{"compound": "ordered Ta0.25Nb0.75P", "space_group": "P1", "system": "neutral niobium vacancy (V_Nb) (site 3 of 4), 32-atom cell", "method": "r2SCAN+SOC", "calculated electronic gap between occupied and empty levels [eV]": 0.000}